- Si(100)(2×1)-H (one H atop each dimer atom) with 5.1 I per nm² substituted for H, reaction H(surface) + 1/2 I2(g) → I(surface) + 1/2 H2(g), in-plane supercell area: 1.18 nm2: r2SCAN+rVV10 (remark: this method missed its lab check on metals) average reaction energy from zero to this coverage -0.94 eV
- initially clean Al(100) after adsorption of 3.1 O atoms per nm², reaction H2O(g) → O(surface) + H2(g), in-plane supercell area: 1.27 nm2: RPBE//r2SCAN+rVV10 (remark: r2SCAN+rVV10 missed its lab check; a rebuilt layer, which a real surface needn't reach) average reaction energy from zero to this coverage -1.68 eV